Calculated properties

rMS-RPBEl gives Au2InO6Sc in P2/m, no. 10 (remark: doubtful: it includes the strain energy of another functional's geometry) a formation energy per atom of -1.15 eV per atom. LAK gives Sc3RuAg2 in P4/mmm an electronic density of states near the Fermi level (within about 0.2 eV) of 0.615 states/eV per atom. WC predicts that S4SnZn2 in I-4, no. 82 has an orientationally averaged effective hole mass (harmonic average) of 0.380 m0. PET-MAD-S 1.6 (machine-learned potential) gives RbIF6 in R-3m a second-order elastic constant C44 of 6.25 GPa, a Poisson's ratio (Hill) of 0.254, a speed of sound (longitudinal, polycrystalline) of 2.846 km s⁻¹, a speed of sound (shear waves, polycrystal) of 1.634 km s⁻¹ and an elastic Debye temperature θD of 208.1 K.